First-principles data

According to PET-OMat-S (machine-learned potential), neutral copper at an interstitial site in tetragonal In5AgS4Se4 (P-42m) (28 atoms per supercell, pure elements as reference) has a ΔEf of -0.1 eV.
According to vdW-DF, the (101) surface of tetragonal Cr2La3N6 (I4/mmm) (film thickness 11.2 Å) has a workfunction of 3.4 eV.
At the DFT-LDA level, Ba3Sn8Bi (P3m1) shows a density of electronic states g(E) within roughly 0.4 eV on either side of the Fermi level of 0.482 states/eV per atom.
According to PET-OMat-S (machine-learned potential), the (010) surface of orthorhombic Co2RhSc3Ge3 (Amm2) (film thickness 16.6 Å) has an E_surf of 1.8 J m⁻².
According to HSE, the (010) surface of orthorhombic Al6Cu5Ni (Cmmm) (film thickness 6.2 Å) (remark: doubtful: it includes the strain energy of another functional's geometry) has an E_surf of 0.9 J m⁻².
At the MACE-MPA-0 (machine-learned potential) level, a neutral tellurium vacancy in monoclinic Ca2TeO5 (C2/c) (32 atoms per supercell, pure elements as reference) shows a ΔEf of 8.5 eV.
At the SG4 level, a neutral platinum vacancy in tetragonal CuPt2Y (P4/mmm) (simulation box of 32 atoms) (remark: doubtful) shows a density of electronic states g(E) within roughly 0.4 eV on either side of the Fermi level of 0.226 states/eV per atom.
At the r²SCAN level, the (11-20) surface of NiAgF2 (R-3m) (8.7 Å film) shows a mean NN distance of 2.123 Å, a slab thickness between the outermost nuclei of 7.622 Å and a shortest interatomic contact of 1.878 Å.
At the r²SCAN level, the (110) surface of MgYAuCu (F-43m) (4.7 Å film) shows a workfunction of 3.2 eV.
At the HISS level, a neutral hafnium-on-vanadium antisite in a sheet of V2TiHfSe8 (simulation box of 36 atoms) (remark: doubtful) shows a total spin magnetic moment of the cell of 7.49 μB and a maximum site-projected spin moment of 1.766 μB.
At the GGA-PBEsol level, a neutral oxygen vacancy (next to 1 In and 1 Sb) in trigonal InBa3Sb2O9 (P-3m1) (simulation box of 45 atoms) shows a density of electronic states g(E) within roughly 0.4 eV on either side of the Fermi level of 0.063 states/eV per atom.
At the GGA-PBEsol level, the (100) surface of tetragonal Zn4Pt2Ba (P42/mnm) (film thickness 11.8 Å) shows a density of electronic states g(E) within roughly 0.2 eV on either side of the Fermi level of 0.351 states/eV per atom.
At the MS0 level, the (010) surface of orthorhombic CdMgO2 (Pmmn) (film thickness 6.7 Å) shows a calculated energy gap of 1.7 eV.
According to HSE, orthorhombic AlZn2Rh3 (Cmmm) has a calculated energy gap of 0.0 eV.
At the HSE level, a neutral silicon vacancy (site 2 of 3) in cubic Fe8Mn3Si5 (Pm-3m) (32 atoms per supercell, pure elements as reference) (remark: doubtful: it includes the strain energy of another functional's geometry) shows a ΔEf of 2.5 eV.
At the PET-OMAD-S (machine-learned potential) level, a neutral tungsten-on-molybdenum antisite in tetragonal MoWNb2 (P4/mmm) (32 atoms per supercell, pure elements as reference) shows a ΔEf of 0.2 eV.
At the GGA-PBEsol level, the (110) surface of tetragonal Co4Cr (I4/m) (film thickness 7.7 Å) (remark: doubtful) shows a workfunction of 4.5 eV.
At the r2SCAN+SOC level, the (100) surface of YRh3P (I4mm) (7.9 Å film) (remark: doubtful: it includes the strain energy of another functional's geometry) shows an E_surf of 1.8 J m⁻².
According to GGA-PBEsol, a slab model of the (100) surface of CrP (roughly 9 angstroms thick) has a workfunction of 4.6 eV.
According to r2SCAN+rVV10, cobalt-site iron (next to 9 Co and 3 Ni) in rhombohedral Cu3Ni2Co3 (R3m) (x_Fe = 8.33%) has a density of electronic states g(E) within roughly 0.4 eV on either side of the Fermi level of 0.779 states/eV per atom, a spin polarization ratio near the Fermi energy of -58.88 %, a total spin magnetic moment of the cell of 26.95 μB and a maximum site-projected spin moment of 2.988 μB.
According to MACE-MPA-0 (machine-learned potential), orthorhombic In2NiLu (Cmcm) has a bulk elastic modulus of 78 GPa.
At the r2SCAN+SOC level, monoclinic Al2Ga2NP3 (Cm) shows a volume of 17 Å³ per atom.
At the r²SCAN level, monoclinic SnSrBa3S5 (Cm) (remark: doubtful) shows an electron effective mass m* of 0.30 m0.
According to GGA-PBEsol, orthorhombic BiAsS3 (Pnma) has a volume of 23 Å³ per atom.